According to r2SCAN+rVV10, BiSc3S6 [P21/m, monoclinic] has a minimum energy separation to the next conduction band for states near the CBM of 0.12 eV, an electron effective mass in the lightest direction of 0.51 m0, an electron effective mass in the heaviest direction of 7.99 m0, a magnitude of the exchange splitting of the conduction band edge of 0.00 eV, an energy of the next band above the CBM at the same k-point, relative to the CBM of 0.38 eV and a minimum energy spacing between the highest and second-highest valence bands near the band edge of 0.07 eV.

According to r2SCAN, YWN3 [C2/c, monoclinic] has a shear modulus μ of 48 GPa and a Young's modulus E of 117 GPa.

At the r2SCAN level, a neutral La-site vacancy (V_La) in LaRuIn5 [P4/mmm, tetragonal] (La-rich) shows a formation enthalpy of 3.5 eV.

According to the study of adsorption in HSE06+D4 (starting from r2SCAN's structures), the (0001) surface of CsCu3O2 [P-3m1, trigonal] has an energy of adsorption of CO from the D4-corrected HSE06 hybrid functional of -0.27 eV.

At the r2SCAN level, Ca2Pd3 [Immm, orthorhombic] shows an incompressibility of 79 GPa.

According to r2SCAN, LiSiON [Pca21] has a shear modulus μ of 90 GPa and a Young's modulus E of 213 GPa.

According to r2SCAN, SrBi2Te4 [R-3m] has a high-frequency dielectric constant ε_∞ (r2SCAN) of 13.67.

According to r2SCAN+rVV10, Cs3In2Bi2 [Immm, orthorhombic] (remark: the magnetic order is undecided) has a magnetic moment of 0.0 μB per atom.

According to r2SCAN+U+rVV10, the (11-2) surface of Ca2TaMoO6 [P21/c] has a surface energy σ of 1.8 J m-2.

At the RPBE level, the (111) surface of Re2Co21B6 [Fm-3m] shows an E_ad of H using RPBE of -0.54 eV, a RPBE E_ad(CH3) of 0.70 eV and a H adsorption energy minus CH3 adsorption energy (RPBE) of -1.24 eV.

According to r2SCAN, indium oxide hydroxide (InO(OH)) [Pmn21, orthorhombic] has a hole polaron level above the VBM of 1.68 eV and a STH binding energy of 0.57 eV.

At the HSE06 level, Rb3TlO3 [P21/c, monoclinic] shows a theoretical band gap of 2.8 eV.

According to r2SCAN+U, beta-Na2NpO4 has an incompressibility of 62 GPa.

According to r2SCAN, Fe3Ni4Ga [I4/mmm, tetragonal] has a volume per atom of 11 Å³ per atom.

At the LDA against the same mixture relaxed again level, HfTa2N [P4/nmm] (compare: mixture) shows a formation energy with respect to competing phases (LDA) of 39 meV per atom.

At the the study of a defect (r2SCAN, against HSE06's band edges) level, a substitutional N impurity at the O site (N_O) in X2-yttrium monosilicate shows a mid-gap defect formation energy in the most favourable chemical-potential limit of 1.60 eV.

At the r2SCAN level, Hf4Bi3Te [Pmmn, orthorhombic] shows a magnetic moment of 0.0 μB per atom.

At the G₀W₀@r2SCAN level, Mg2CdS3 [Cmc21, orthorhombic] shows a theoretical fundamental band gap from G₀W₀ of 4.46 eV.

According to r2SCAN, W2Be [I4/mcm, tetragonal] has a formation enthalpy of -0.1 eV/atom.

At the r2SCAN level, alpha-MnMoO4 [C2/m] shows a density ρ of 4.21 g cm⁻³, a signed distance to the hull of all other phases (positive above) of 23 meV per atom and an energy of cohesion of 5.51 eV/atom. In the lab, it shows a density of 4.05 g/cm³ (monoclinic, 298 K).

According to r2SCAN, VNiGa [P4mm, tetragonal] has a formation enthalpy of -0.3 eV/atom.

At the HSE06 level, TlCuHfS3 [Cmcm, orthorhombic] shows a volume per atom of 22 Å³ per atom.

At the HSE06 level, BaCu4S4 [I4/m, tetragonal] shows a theoretical band gap of 0.0 eV.

According to r2SCAN, CrPd6Te2 [I-4m2, tetragonal] has a magnetic moment of 0.0 μB per atom.

At the r2SCAN level, Zr3AlC [Cmcm, orthorhombic] shows a magnetic moment of 0.0 μB per atom.

According to the study of a defect (r2SCAN, against HSE06's band edges, with one trapped carrier's self-interaction removed), an interstitial K atom (K_i) in MgZn2S3 [Cmc21, orthorhombic] has a mid-gap defect formation energy in the most favourable chemical-potential limit of 2.41 eV and an interstitial formation energy at mid-gap (elemental reference) of 1.17 eV.

According to r2SCAN, Sc3Mg3Pt2 [P4/mmm, tetragonal] has a magnetic moment of 0.0 μB per atom.

According to r2SCAN+rVV10, MgCd2Se3 [Imm2, orthorhombic] has a formation enthalpy of -1.0 eV/atom.

According to r2SCAN, CaMg2Ga4 [C2/c, monoclinic] has an incompressibility of 53 GPa.

According to r2SCAN, the (10-10) surface of Hf6FeGa2 [P-62m, hexagonal] has a surface energy σ of 1.9 J m-2.

According to r2SCAN+rVV10, the (101) surface of PbCuAsS3 [Pmn21] has a surface energy σ of 0.5 J m-2.

At the r2SCAN level, Ta8Rh [I4/mmm] shows a shear modulus μ of 68 GPa and a Young's modulus E of 184 GPa.